First-principles data

hexagonal NiPdSn (P-62m, hexagonal)
functional: TASK
remark: doubtful
density of states within about 0.2 eV of the Fermi energy: 0.337 states/eV per atom

monoclinic AlBa4Bi2InSn2 (Pm, monoclinic)
functional: DFT (PBEsol)
density of states within about 0.2 eV of the Fermi energy: 0.151 states/eV per atom

Hf2NbSb (Ama2)
functional: LAK
density of states within about 0.2 eV of the Fermi energy: 1.028 states/eV per atom

orthorhombic NiSi4Ta2Ti (Pmm2, orthorhombic), 6 GPa
functional: DFT-LDA
density of states within about 0.2 eV of the Fermi energy: 0.679 states/eV per atom

tetragonal AuCuSn (I4/mmm, tetragonal)
functional: r2SCAN+SOC
density of states within about 0.2 eV of the Fermi energy: 0.286 states/eV per atom

cubic FeGaMn6N2 (Fm-3m, cubic)
functional: vdW-DF-cx
density of states within about 0.2 eV of the Fermi energy: 0.887 states/eV per atom
DOS spin polarization near EF: -12.06 %
maximum site-projected spin moment: 2.445 μB

tetragonal FeGaY (P4/nmm, tetragonal)
functional: DFT-LDA
density of states within about 0.2 eV of the Fermi energy: 0.763 states/eV per atom

tetragonal Al3La2Ni4Si (P-4m2, tetragonal), fixed La2Pd4Al3Si cell
functional: DFT (r2SCAN)
remark: doubtful
density of states within about 0.2 eV of the Fermi energy: 0.709 states/eV per atom

cubic Bi2CdSn (Fm-3m, cubic)
functional: r2SCAN+SOC
density of states within about 0.2 eV of the Fermi energy: 0.640 states/eV per atom
average vF: 6.957 10⁵ m/s

rhombohedral Fe3Mn3Pt2 (R-3m, rhombohedral)
functional: hybrid DFT (HSE06)
remark: not the ground state; doubtful: the run may have ended in a false, metastable or unconverged electronic or spin state
density of states within about 0.2 eV of the Fermi energy: 0.215 states/eV per atom
DOS spin polarization near EF: 27.04 %
maximum site-projected spin moment: 3.922 μB

orthorhombic BaEr2MnO5 (Immm, orthorhombic)
functional: DFT (r2SCAN)
density of states within about 0.2 eV of the Fermi energy: 0.631 states/eV per atom
DOS spin polarization near EF: -81.08 %
maximum site-projected spin moment: 3.615 μB

trigonal HfS6TiV (P3m1, trigonal), fixed HfTiVSe6 cell
functional: rev-vdW-DF2
density of states within about 0.2 eV of the Fermi energy: 0.313 states/eV per atom
DOS spin polarization near EF: 84.58 %
maximum site-projected spin moment: 1.139 μB